{"formula": "a-InGaZnO4 cooled at a rate of 270 × 10¹² K/s", "case": "O atom (bonded to 1 In and 2 Ga; 3.05 Å from the defect) at an O vacancy holding one H (charge -1; as H on metal; the missing O was bonded to 1 In, 1 Ga and 2 Zn; nearest metals Zn at 1.8 Å, In at 2.0 Å, Ga at 2.2 Å, Zn at 2.3 Å and In at 3.4 Å)", "xc": "HSE06 on r²SCAN geometries", "remark": "such values missed their lab check; a learned potential made the glass; it may ionize in a larger cell; metals trap two of the electrons, and in HSE06 such forms are almost never as stable as charge +1; includes a lasting rearrangement of the glass", "¹⁷O QCC (C_Q) [MHz]": 4.97}
{"formula": "a-In-Zn-O (cation ratio In:Zn = 1:1)", "case": "O atom (bonded to 3 In and 1 Zn; 2.80 Å from the defect) at interstitial H (charge -1; as H on metal; nearest metals In at 1.7 Å, In at 1.9 Å, In at 2.7 Å, In at 2.8 Å and In at 3.4 Å)", "xc": "HSE06 on r²SCAN geometries", "remark": "such values missed their lab check; a learned potential made the glass; usually not the lowest form at this charge", "¹⁷O QCC (C_Q) [MHz]": 2.61}